First-principles data

When HfTa2TiO8 (P2/m) (at 7.5 GPa) is calculated with PBEsol+DMFT, the largest screened d-shell local moment in the paramagnetic phase is 0.843 Bohr magnetons, the max. d-shell μ_inst is 1.341 Bohr magnetons and the quasiparticle mass enhancement factor m*/mb is 2.494. When CrNi5 (Cmmm) is calculated with PBEsol+DMFT, the largest screened d-shell local moment in the paramagnetic phase is 1.640 Bohr magnetons, the max. d-shell μ_inst is 2.582 Bohr magnetons and the quasiparticle mass enhancement factor m*/mb is 2.190. We ran PBEsol+DMFT on LaMnSbO₆ (P312, No. 149) (under biaxial strain of +1% in the (0001) plane) and found that its largest screened d-shell local moment in the paramagnetic phase is 2.979 Bohr magnetons and its max. d-shell μ_inst is 3.178 Bohr magnetons. We ran PBEsol+DMFT on La₄Ni₈AgPtSb₆ (I4̄2m, No. 121) and found that its largest screened d-shell local moment in the paramagnetic phase is 0.084 Bohr magnetons, its max. d-shell μ_inst is 0.973 Bohr magnetons and its quasiparticle mass enhancement factor m*/mb is 1.266. When Tb6FeBi2 (P-62m) is calculated with PBEsol+DMFT, the largest screened d-shell local moment in the paramagnetic phase is 0.492 Bohr magnetons, the max. d-shell μ_inst is 1.924 Bohr magnetons and the quasiparticle mass enhancement factor m*/mb is 1.113. When LaGeNbO₆ (P3̄1c, No. 163) is calculated with PBEsol+DMFT, the largest screened d-shell local moment in the paramagnetic phase is 0.024 Bohr magnetons and the max. d-shell μ_inst is 1.343 Bohr magnetons. We ran PBEsol+DMFT on Fe₅Ga₂Ge (I4/mmm, No. 139) (lattice parameters set to Fe₅Si₂Ge values) and found that its largest screened d-shell local moment in the paramagnetic phase is 2.194 Bohr magnetons and its max. d-shell μ_inst is 2.507 Bohr magnetons. When NaLiBa₂Nb₄O₁₂ (I4/mmm, No. 139) (at 9 gigapascals) is calculated with PBEsol+DMFT, the largest screened d-shell local moment in the paramagnetic phase is 0.116 Bohr magnetons, the max. d-shell μ_inst is 1.417 Bohr magnetons and the quasiparticle mass enhancement factor m*/mb is 1.144.